DFT results

| formula | space group | system | functional | remark | result |
|---|---|---|---|---|---|
| polar orthorhombic (Pca21) Hf0.5Zr0.5O2 with Y on 6.25% of the cation sites and compensating vacancies on 1.56% of the O sites | - | (111) film at +3% biaxial strain, one quasi-random Hf15Zr15Y2O63 cell, uniform polarization reversal through the tetragonal structure | DFT-LDA | not checked against measurements; the tetragonal structure is distorted | polarization switching barrier 12.7 meV per formula unit; relative energy of the reversed state (initial state = 0, dopants not redistributed) 6.8 meV per formula unit; spontaneous polarisation along c, taken as half the switched charge 41.2 μC cm⁻² |
| wurtzite InN | P63mc | Ge on In's site, charge +1, no free-carrier scattering, 1e20 defects/cm³, averaged over directions | HSE06 (partly with r2SCAN force constants) + T-matrix and Boltzmann transport | the same calculation in r2SCAN missed its lab check on dopants that give free carriers; the defect's scattering is probably a little low | κ_L (300 K, boundary MFP 20 nm) 10.5 W/m-K; κ_L (300 K, boundary MFP 100 nm) 23.7 W/m-K; κ_L (300 K, boundary MFP 1000 nm) 47.0 W/m-K |
| α-cristobalite SiO2(101) slab with single (Q3) silanols at a coverage of 4.9 nm⁻² | - | Al atom (in C4H10AlO4; bonded to O and C, and to 2 O of the surface) of the adsorbed product of the step O-AlMe(OiPr)* + O3 → O-AlMe(OCMe2-OOOH)* (earlier: AlMe2(OiPr) monomer binds at O-H and loses Me as CH4), coverage 0.61 per nm² | r2SCAN+rVV10 | the product may have lower forms | d(Al–O) 1.76 Å; d(Al–C) 1.94 Å; shortest Al(adsorbate)–O(surface) bond length 1.73 Å; maximum Al–O bond distance to the substrate 1.96 Å; vertical distance above the highest heavy atom of the adsorbate-free surface 0.9 Å |
| amorphous In-Ga oxide (In:Ga = 1:1) | - | Ga atom (neighbours O at 1.80, 1.85 and 1.86 Å; nearest metal In at 2.95 Å; 1.65 Å from the defect) with the most spin in its sphere at an O vacancy (charge +1; the missing O was bonded to 2 In and 1 Ga; nearest metals Ga at 1.7 Å, In at 1.9 Å, In at 2.7 Å, Ga at 3.1 Å and Ga at 3.2 Å) | r2SCAN meta-GGA | a learned potential made the glass; this form is never the stable one in HSE06 | s-projected atomic spin population (PAW sphere) 0.069 electrons; n_p↑ − n_p↓ within the atomic PAW sphere 0.093 electrons; atomic d spin population ρ_d within the PAW radius 0.010 electrons |
| β-Si3N4 | P63/m | C on Si's site, charge -1, spin 1/2, about C1 symmetry | HSE06 hybrid DFT | this charge is never the stable one | total carbon spin population 0.64 electrons; total nitrogen spin population 0.20 electrons; total silicon spin population 0.16 electrons |
| crystalline ZrF4 | C2/c | etch reaction ZrF4(s) + NH3(g) → ZrF4(NH3)(g) | ωB97M-V//r2SCAN+rVV10 | only r2SCAN+rVV10 has a lab check's verdict | overall energy of reaction per atom etched 1.57 eV |
| the reaction Al(CH3)2Cl2* → Al(CH3)Cl2* + CH3* on Al-terminated Al3Ta(110) | - | - | harmonic transition-state theory on optB88-vdW//rev-vdW-DF2 | the same calculation in rev-vdW-DF2 missed its lab check on barriers; a lower path, on which other bonds change too, may exist | log10(k_1/s⁻¹), forward step, T = 200 °C 1.5; log10(k_1/s⁻¹), forward step, T = 300 °C 3.6; log10(k_1/s⁻¹), forward step, T = 400 °C 5.0; log10(k_rev/s⁻¹) at 300 °C, per site at unit coverages 0.3 |
| monoclinic hafnium oxide | P2_1/c | C replacing O, on the O site with 3 Hf neighbours at a mean 2.08 Å, net spin 1 μB at charge +3 and 0 μB at charge +2 | HSE06 hybrid DFT | it has rearranged away from the named sites; one charge is never the lowest (negative U); the spin is unsure; the host also self-traps holes; such barriers missed their lab check, and real ones can be far lower | classical hole trapping barrier from configuration-coordinate potential energy curves, defect charge +2 before capture 0.68 eV; non-radiative hole-capture barrier by Marcus theory, starting from charge state +2 0.74 eV |